DFT results

DFT-PBEsol gives MgBe2N2 [No. 164] a harmonic mean of the directional hole effective masses of 0.743 mₑ. MACE-MPA-0 (machine-learned potential) predicts that Sr2LaRuO6 [No. 148] has an isotropic shear modulus μ (Hill approximation) of 35.24 GPa, a Young's modulus (Voigt–Reuss–Hill average) of 95.93 GPa, an elastic stiffness constant C11 of 197.9 GPa, an elastic stiffness constant C12 of 97.97 GPa, an elastic stiffness constant C13 of 73.98 GPa and an elastic stiffness constant C33 of 160.0 GPa. SevenNet-0 (machine-learned potential) gives Sc6AlN7 [No. 12] an incompressibility of 196 GPa. PBE+D3(BJ) gives Na2Cd3Te4 [P-43m] a formation energy of -0.44 eV per atom. DFT-PBE predicts that Y2InN3 [Immm] has a min. optical phonon freq. at Γ (imag. as negative) of 99.49 cm-1. DFT-PBE predicts that La7Co2Ag [No. 127] has an a of 12.36 Å and a cell parameter along the c axis of 3.841 Å. AM05 gives CuAsSe2 [P-4m2] (remark: doubtful: it relaxed to a cell whose proportions differ from the given one's by over 8%) a DOS near E_F (about ±0.2 eV) of 0.217 states/eV per atom, a mean Fermi velocity ⟨v_F⟩ of 3.036 10⁵ m/s and a structural energy difference relative to the R3m form of 0.20 meV atom⁻¹. DFT (LDA) gives SnMgSTe [Pmn21] a volume per atom of 25.6 Å^3/atom. DFT (LDA) predicts that Sb3AsSe3 [No. 160] (-1.2% strain applied along the [1-100] axis) has a theoretical energy gap of 0.68 eV. DFT-PBEsol gives Al2O3 (aluminium oxide) [No. 160] (-2.4% strain applied along the [0001] axis) an a of 3.026 Å, a cell parameter along the c axis of 16.87 Å, a density of 3.796 g/cc, a mean nearest-neighbour (NN) spacing of 1.850 Å, a shortest Al–neighbor distance in the first coordination shell of 1.747 Å and a maximum first-shell Al–neighbour separation r_max of 1.985 Å. In experiments on unstrained Al2O3 (trigonal, R-3c), the density is 3.9 g/cm³. DFT-PBEsol gives GeHfCSn [No. 156] a density of 7.897 g/cc, a mean nearest-neighbour (NN) spacing of 2.351 Å, an a of 3.455 Å, a cell parameter along the c axis of 23.30 Å and a mean distance between the Hf site and its first-shell neighbors of 2.114 Å. LAK gives InYAl4N6 [No. 156] a harmonic mean of the directional hole effective masses of 0.864 mₑ. r2SCAN+D3(BJ)-ATM predicts that K2TaNbO6 [P4/mmm] (+1.8% shear strain between [001] and [100]) (remark: doubtful) has a harmonic mean of the directional hole effective masses of 1.466 mₑ. DFT-PBEsol predicts that KBiO3 [Pm-3m] (on the lattice of KNbO3) (remark: doubtful) has a DOS near E_F (about ±0.2 eV) of 0.159 states/eV per atom and an elastic stiffness constant C11 of 476.3 GPa. DFT-PBE predicts that ordered Ni2Ge0.5Si0.5 [No. 59] has an a of 3.967 Å, a lattice constant b of 5.043 Å, a cell parameter along the c axis of 6.893 Å, a density of 8.079 g/cc, a mean nearest-neighbour (NN) spacing of 2.358 Å and a shortest Ni–neighbor distance in the first coordination shell of 2.265 Å. DFT (r2SCAN) predicts that Cs2HgS2 [No. 55] has an electron effective mass m* of 0.64 mₑ. DFT-PBEsol gives cubic LaAlO3 [Pm-3m] (-3% uniaxial strain along [111]) (remark: without LO-TO splitting) a highest Γ-point phonon frequency of 714 cm-1. DFT (r2SCAN) predicts that Ti7C2N5 [C2/m] (C2/m order with 48% unlike pairs) (remark: doubtful: it includes the strain energy of another functional's geometry) has a formation energy of -1.74 eV per atom. DFT-PBE predicts that OsSi (osmium monosilicide) [No. 221] (shear strain of +4.5% between the [110] and [001] directions) (remark: without LO-TO splitting) has a highest Γ-point phonon frequency of 291 cm-1. GFN1-xTB (tight binding) gives hcp Cu [P63/mmc] (+3% uniaxial strain along [11-20], other dimensions held) a min. optical phonon freq. at Γ (imag. as negative) of 62.11 cm-1. DFT-PBEsol gives SiGe [P63/mmc] a density of 4.714 g/cc, a mean nearest-neighbour (NN) spacing of 2.610 Å, an a of 3.770 Å, a cell parameter along the c axis of 5.764 Å and a shortest interatomic distance involving Si of 2.610 Å. PET-OMAD-S (machine-learned potential) predicts that ordered W0.5Mo0.5 [No. 10] (+2% equibiaxial strain in (001)) has an elastic strain energy of 15.79 meV atom⁻¹ and a mean biaxial stress (tension positive) of 8.035 GPa. DFT-PBEsol gives Ti2CrCN2 [No. 164] (-1.5% equibiaxial strain in (11-20)) a DOS near E_F (about ±0.2 eV) of 0.302 states/eV per atom, a near-E_F spin polarization of -19.97 %, a maximum local spin moment of 2.174 μB, an elastic strain energy of 7.962 meV atom⁻¹ and a mean biaxial stress (tension positive) of -9.345 GPa. mBJ gives monoclinic Li2MnO3 (+3% equibiaxial strain in (001)) (remark: doubtful) a harmonic mean of the directional hole effective masses of 3.024 mₑ.